Calculated properties

Ni3CoInBi (space group P-6m2) by DFT-LDA → density of states within about 0.2 eV of the Fermi level 0.758 states/eV per atom
Mg2MoO5 (space group Cmcm), at 15 GPa by GGA-PBEsol → lattice constant a 3.781 Å, lattice constant b 9.471 Å, lattice constant c 9.581 Å, density 4.347 g/cm³, mean distance to the nearest neighbour 1.887 Å
Mg4CuGa (space group I422) by rSCAN → density of states within about 0.2 eV of the Fermi level 0.343 states/eV per atom
zincblende magnesium selenide (space group F-43m), ε_biax = +1.5% in the (001) plane by HSE06 hybrid DFT → calculated smallest direct gap 3.531 eV, median energy of the optical transitions 7.327 eV, energy relative to the unstrained cell 1.624 meV/atom, mean in-plane stress, positive in tension 0.671 GPa [experiment: unstrained MgSe (zincblende, F-43m): band gap = 4.0 eV]
SbGa4PAs4 (space group R3m) by PET-MAD-S 1.6 (machine-learned potential) → formation energy -0.26 eV/atom
C6H3I2NO3 (space group P-1) by N12-SX → calculated smallest direct gap 2.675 eV, hole mass (harmonic mean over directions) 1.414 m_e
manganese zinc germanide Mn3ZnGe2 (space group P6/mmm) by HSE06 hybrid DFT (remark: doubtful: it includes the strain energy of another functional's geometry) → formation energy 0.40 eV/atom
nickel tin antimonide Ni4Sn3Sb (space group Cm) by SevenNet-0 (machine-learned potential) → shear modulus (Hill average) 30.00 GPa, Young's modulus (Hill average) 82.68 GPa, Poisson's ratio (Hill average) 0.378, longitudinal speed of sound in a polycrystal 4.240 km/s, transverse speed of sound in a polycrystal 1.877 km/s, elastic Debye temperature 243.5 K
intermetallic Ta2Ti5 (space group C2/m) by SevenNet-0 (machine-learned potential) → shear modulus (Hill average) 9.44 GPa, Young's modulus (Hill average) 27.64 GPa, Poisson's ratio (Hill average) 0.464, longitudinal speed of sound in a polycrystal 4.121 km/s, transverse speed of sound in a polycrystal 1.075 km/s, elastic Debye temperature 140.8 K
Cr3B4 (space group Immm), at 4 GPa by r2SCAN-L → density of states within about 0.2 eV of the Fermi level 0.643 states/eV per atom
intermetallic Nb2MnAu9 (space group P4/mmm) by GGA-PBEsol (remark: doubtful) → density of states within about 0.4 eV of the Fermi level 1.138 states/eV per atom
iridium germanide IrGe (space group Pnma) by optB88-vdW → density of states within about 0.2 eV of the Fermi level 0.535 states/eV per atom
AsFCl2 (space group Cm), external pressure of 1 GPa by HSE06+D3(BJ) → calculated band gap 4.39 eV
intermetallic CoIr2In3 (space group P-3m1), same cell size and shape as CoNi2In3 by DFT-LDA → magnetic moment 0.08 μB/atom
C14H22Cl2Cu2N4O2 (space group P-1) by rVV10 (remark: without LO-TO splitting) → highest zone-center phonon 3173 cm-1
In3Al2B2N7 (space group I4mm) by GGA-PBEsol → density of states within about 0.4 eV of the Fermi level 0.134 states/eV per atom
AgInSiSe4 (space group I-4) by r2SCAN meta-GGA → hole mass (harmonic mean over directions) 1.049 m_e, shear modulus (Hill average) 18.28 GPa, Young's modulus (Hill average) 46.53 GPa, elastic constant C11 50.29 GPa, elastic constant C12 24.20 GPa
BeMnO2 (space group I-42d) by TM (remark: not the ground state) → electron effective mass 0.36 m_e
HgGa4As4S (space group R3m) by HSE06 hybrid DFT → calculated smallest direct gap 1.126 eV
CuFeCoSnGe (space group Pmma), up-up-down-down spin configuration by r2SCAN meta-GGA (remark: doubtful) → energy relative to the parallel start 39.58 meV per Fe atom
MoCoNi2 (space group P4/mmm) by GGA-PBEsol → density of states within about 0.2 eV of the Fermi level 1.484 states/eV per atom, mean Fermi velocity 2.072 10⁵ m/s
Ba2Hg2AsSbF2 (space group P4mm) by MGGAC → calculated band gap 0.00 eV
Ta2Sn2S7Se (space group P3m1) by HSE06 hybrid DFT → calculated band gap 0.00 eV
Nb5Si3 (pentaniobium trisilicide) (space group I4/mcm) by PBEsol+DMFT → largest lasting moment of a d shell in the paramagnet 0.078 μB, largest instantaneous moment of a d shell 1.722 μB, mass enhancement of the quasiparticles 1.095